Calculated properties

crystal  symmetry  system  functional  nearest-neighbour distance of B in the bulk, charge state -1 [angstrom]  Löwdin charge of B in the bulk, charge state -1 [e]
SiC  P63mc  B on Si's site at the Si core of the basal 90° Shockley partial, 4H polytype, Burgers vector 1/3⟨1-100⟩, line along ⟨11-20⟩, glide plane (0001), core structure: glide set, with the single-period reconstruction, one defect per 12.3 Å of line  r2SCAN  1.76  0.10